Simulation summary

| Crystal | Symmetry | Functional | Result |
|---|---|---|---|
| Tl₂PbZrTe₄ | C2/c | r2SCAN+rVV10 | Zr quadrupolar coupling constant C_Q (absolute value) 3.58 MHz; highest Zr NQR frequency 0.950 MHz |
| Li₂CrVO₄ | P2/m | r2SCAN+U | V quadrupolar coupling constant C_Q (absolute value) 8.51 MHz; highest V NQR frequency 1.65 MHz |
| CsBeF₃ | Pnma | r²SCAN | Be quadrupolar coupling constant C_Q (absolute value) 0.461 MHz; highest Be NQR frequency 0.246 MHz |
| YRhPd2B | P4/mmm | r²SCAN | Pd quadrupolar coupling constant C_Q (absolute value) 148 MHz; highest Pd NQR frequency 43.3 MHz; electric field gradient V_zz at B -0.29 ×10²¹ V/m²; EFG asymmetry parameter η at the B site 0.00; B quadrupolar coupling constant C_Q (absolute value) 0.282 MHz; highest B NQR frequency 0.141 MHz |
| CsAlTiO₄ | Imm2 | r²SCAN | Ti quadrupolar coupling constant C_Q (absolute value) 8.13 MHz; highest Ti NQR frequency 1.60 MHz |
| Zr₄Zn₂N | Fd3̄m | r²SCAN | N quadrupolar coupling constant C_Q (absolute value) 0.093 MHz; highest N NQR frequency 0.070 MHz |
| ScPd₂Au | Pmmn | r²SCAN | Pd quadrupolar coupling constant C_Q (absolute value) 49.8 MHz; highest Pd NQR frequency 14.8 MHz |
| Cu₆GaO₈Cl | Fm3̄m | r²SCAN | Ga quadrupolar coupling constant C_Q (absolute value) 14.7 MHz; highest Ga NQR frequency 8.07 MHz; electric field gradient V_zz at Cl 0.45 ×10²¹ V/m²; EFG asymmetry parameter η at the Cl site 0.43; Cl quadrupolar coupling constant C_Q (absolute value) 0.883 MHz; highest Cl NQR frequency 0.455 MHz |
| SrLaCoMnO₆ | Cm | r2SCAN+U | La quadrupolar coupling constant C_Q (absolute value) 19.4 MHz; highest La NQR frequency 4.16 MHz; electric field gradient V_zz at Co 14.6 ×10²¹ V/m²; EFG asymmetry parameter η at the Co site 0.03; Co quadrupolar coupling constant C_Q (absolute value) 149 MHz; highest Co NQR frequency 31.8 MHz |
| CaAu₈Ga₂ | C2/m | r²SCAN | Ga quadrupolar coupling constant C_Q (absolute value) 20.4 MHz; highest Ga NQR frequency 10.6 MHz |
| CsMnF4·2H2O | C2/c | r2SCAN+U | Mn quadrupolar coupling constant C_Q (absolute value) 39.7 MHz; highest Mn NQR frequency 11.9 MHz; electric field gradient V_zz at O -13.4 ×10²¹ V/m²; EFG asymmetry parameter η at the O site 0.74; O quadrupolar coupling constant C_Q (absolute value) 8.31 MHz; highest O NQR frequency 2.29 MHz |
| CaInSn | P2₁/c | r²SCAN | In quadrupolar coupling constant C_Q (absolute value) 68.1 MHz; highest In NQR frequency 11.0 MHz; electric field gradient V_zz at Sn 10.7 ×10²¹ V/m²; EFG asymmetry parameter η at the Sn site 0.65 |
| HfZr₂Co₂ | P4/mbm | r²SCAN | Zr quadrupolar coupling constant C_Q (absolute value) 19.7 MHz; highest Zr NQR frequency 5.32 MHz; electric field gradient V_zz at Co 6.80 ×10²¹ V/m²; EFG asymmetry parameter η at the Co site 0.02; Co quadrupolar coupling constant C_Q (absolute value) 69.0 MHz; highest Co NQR frequency 14.8 MHz |
| MgRu2Sn | P4/mmm | r²SCAN | Ru quadrupolar coupling constant C_Q (absolute value) 11.9 MHz; highest Ru NQR frequency 3.49 MHz; electric field gradient V_zz at Sn 7.40 ×10²¹ V/m²; EFG asymmetry parameter η at the Sn site 0.00 |
| ScPd9Bi2 | P4/mmm | r²SCAN | Bi quadrupolar coupling constant C_Q (absolute value) 81.3 MHz; highest Bi NQR frequency 13.6 MHz |
| CaPdGaSn | R3m | r²SCAN | Pd quadrupolar coupling constant C_Q (absolute value) 57.0 MHz; highest Pd NQR frequency 17.1 MHz; electric field gradient V_zz at Ga 10.0 ×10²¹ V/m²; EFG asymmetry parameter η at the Ga site 0.00; Ga quadrupolar coupling constant C_Q (absolute value) 41.5 MHz; highest Ga NQR frequency 20.7 MHz |
| MnCo2Sn3 | Cmmm | r²SCAN | Co quadrupolar coupling constant C_Q (absolute value) 27.8 MHz; highest Co NQR frequency 5.57 MHz |
| TiAu₄Zn | C2/m | r²SCAN | Zn quadrupolar coupling constant C_Q (absolute value) 5.98 MHz; highest Zn NQR frequency 1.78 MHz |
| Ba₂CaH₆ | P3̄m1 | r²SCAN | Ca quadrupolar coupling constant C_Q (absolute value) 2.80 MHz; highest Ca NQR frequency 0.601 MHz; electric field gradient V_zz at H 0.25 ×10²¹ V/m²; EFG asymmetry parameter η at the H site 0.23; H quadrupolar coupling constant C_Q (absolute value) 0.017 MHz; highest H NQR frequency 0.014 MHz |
| Ba₃ScIrO₆ | R3̄c | r²SCAN | Sc quadrupolar coupling constant C_Q (absolute value) 30.5 MHz; highest Sc NQR frequency 6.55 MHz; electric field gradient V_zz at O 7.87 ×10²¹ V/m²; EFG asymmetry parameter η at the O site 0.11; O quadrupolar coupling constant C_Q (absolute value) 4.87 MHz; highest O NQR frequency 1.46 MHz |
| BiMg2ZrO6 | R3 | r²SCAN | Zr quadrupolar coupling constant C_Q (absolute value) 25.5 MHz; highest Zr NQR frequency 7.65 MHz |
| Ti2Ni2Ga | Immm | r²SCAN | Ni quadrupolar coupling constant C_Q (absolute value) 19.2 MHz; highest Ni NQR frequency 11.0 MHz; electric field gradient V_zz at Ga 8.45 ×10²¹ V/m²; EFG asymmetry parameter η at the Ga site 0.51; Ga quadrupolar coupling constant C_Q (absolute value) 34.9 MHz; highest Ga NQR frequency 18.2 MHz |
| Na2ZnTiO4 | I-4 | r²SCAN | Ti quadrupolar coupling constant C_Q (absolute value) 6.53 MHz; highest Ti NQR frequency 1.40 MHz; electric field gradient V_zz at O 3.38 ×10²¹ V/m²; EFG asymmetry parameter η at the O site 0.11; O quadrupolar coupling constant C_Q (absolute value) 2.09 MHz; highest O NQR frequency 0.626 MHz |
| KGaPu₂Cl₈ | P2/m | r2SCAN+U | Ga quadrupolar coupling constant C_Q (absolute value) 11.7 MHz; highest Ga NQR frequency 5.85 MHz |